{"formula": "Sn2Cu(1 0 0) slab", "sg": "#62", "case": "8.0 Å slab", "xc": "r²SCAN", "vacuum work function [eV]": 4.26}
{"formula": "CuCo5(11-20) slab", "sg": "#187", "case": "6.2 Å slab", "xc": "HSE", "remark": "doubtful: the run may have ended in a false, metastable or unconverged electronic or spin state", "vacuum work function [eV]": 4.36}
{"formula": "Ta4In", "sg": "I4/m", "case": "(001) surface, 5.2 Å film", "xc": "WC", "vacuum work function [eV]": 3.77}
{"formula": "Al4NiSc2Ge2(1 0 1) slab", "sg": "#139", "case": "7.8 Å slab", "xc": "HSE", "vacuum work function [eV]": 4.16}
{"formula": "AuZr2B2(1 1 0) slab", "sg": "#65", "case": "12.2 Å slab", "xc": "HSE", "vacuum work function [eV]": 3.40}
{"formula": "Ga2InAu4", "case": "(10-11) film, film thickness ~11 Å, plane indexed on the ordered lattice", "xc": "N12", "vacuum work function [eV]": 4.16}
{"formula": "Bi7La3", "case": "(010) film, ~13 Å thick, outermost Bi replaced by Sn", "xc": "r²SCAN", "vacuum work function [eV]": 3.36}
{"formula": "Hf3Ge2(1 0 1) slab", "sg": "#127", "case": "9.7 Å slab", "xc": "MS1", "vacuum work function [eV]": 3.71}
{"formula": "SnMnSe4", "sg": "#12", "case": "sheet, 1-layer-thick film", "xc": "r2SCAN+rVV10", "remark": "doubtful", "vacuum work function [eV]": 5.89}
{"formula": "ZnMo2(10-10) slab", "sg": "#164", "case": "15.3 Å slab", "xc": "r²SCAN", "vacuum work function [eV]": 3.89}
{"formula": "Al2GaLa2Ge(11-20) slab", "sg": "#187", "case": "8.6 Å slab", "xc": "TM", "vacuum work function [eV]": 3.81}
{"formula": "V2Pt3Pd", "sg": "Cmmm", "case": "(010) surface, 11.4 Å film", "xc": "HSE", "remark": "doubtful", "vacuum work function [eV]": 4.87}